Computed values

Na8Tl7PbNi8F48 (space group P3); r2SCAN; bulk modulus B: 42 GPa
Mn2NbS6 (space group C2/m); r2SCAN+rVV10; bulk modulus B: 40 GPa
Sr2RhZn (space group R3m); r2SCAN+rVV10; bulk modulus B: 28 GPa
Hf3PtN (space group Cmcm); r2SCAN; bulk modulus B: 196 GPa
CrTi3V8O28 (space group R-3); r2SCAN; bulk modulus B: 65 GPa
Be7TlSn8As16 (space group I-4); r2SCAN; bulk modulus B: 62 GPa
ZrNiPb (space group F-43m); r2SCAN+rVV10; bulk modulus B: 127 GPa
Fe5Co6Si (space group Immm); r2SCAN; bulk modulus B: 204 GPa